Calculated properties

* Hf2IrSi (Amm2): r2SCAN with spin-orbit coupling mean spin splitting at the Fermi level in r2SCAN 130 meV
* Pb1 Pd1 Ra1 (P213): r2SCAN with spin-orbit coupling mean spin splitting at the Fermi level in r2SCAN 93 meV